crystal	symmetry	functional	result
Au2Ca3Ge3	Cmcm	DFT (r2SCAN)	mean Bader charge (Ca) 1.40 e; mean Bader charge (Au) -1.12 e; mean Bader charge (Ge) -0.65 e
FeCrHf	Imma	DFT (r2SCAN)	resistivity times mean free path along worst axis 15.0 ×10⁻¹⁶ Ω m²; spin polarisation of current 26 %
PtTi3C	R-3c	DFT (r2SCAN)	field gradient Vzz (Ti) -8.86 ×10²¹ V/m²; field gradient's asymmetry (Ti) 0.15; quadrupole coupling size (Ti) 52.9 MHz; highest NQR line (Ti) 11.3 MHz; field gradient Vzz (C) 0.23 ×10²¹ V/m²; field gradient's asymmetry (C) 0.00
CoVNb	Imma	DFT (r2SCAN)	largest spin moment within a sphere 0.79 μB; mean spin splitting in the top 1 eV of filled states 0.064 eV; mean spin splitting in the bottom 1 eV of empty states 0.094 eV; largest spin polarisation of a current 7 %
Al12Ir7Ca2	P-6	DFT (r2SCAN)	nearest neighbours (Ir–Al) 2.45 Å; nearest neighbours (Ca–Al) 3.08 Å
CsAgCu2S2	C2/m	r²SCAN+rVV10	electron density of states mass 1.0 m_e; effective density of conduction states at 300 K 2.7e+19 per cm³; distance to the next conduction band 1.07 eV; hole mass 0.78 m_e; hole density of states mass 0.94 m_e; effective density of valence states at 300 K 2.3e+19 per cm³
CuSnAs2	Pmn21	DFT (r2SCAN)	interband ε2 (3 eV) 10; interband ε2 (5 eV) 10
YAg2In	P63/mmc	DFT (r2SCAN)	colour CIELAB (L*) 74; colour CIELAB (a*) -3; colour CIELAB (b*) 1; colour CIELAB (C*) 3
GaPd2Ca	P63/mmc	DFT (r2SCAN)	interband ε2 (0.5 eV) 112; interband ε2 (0.75 eV) 27; interband ε2 (1 eV) 10; interband ε2 (1.25 eV) 5.4; interband ε2 (1.5 eV) 3.9; interband ε2 (2 eV) 4.6
TcSrO4I	C2/m	hybrid DFT (HSE06)	theoretical band gap 2.11 eV
VPu3Rb2O12	P1	DFT (r2SCAN)	volume 18.4 Å³ per atom
GaLaRb2O4	I-4	DFT (r2SCAN)	energy above hull 83 meV/atom; cohesive energy 4.79 eV/atom; density 4.62 g/cm³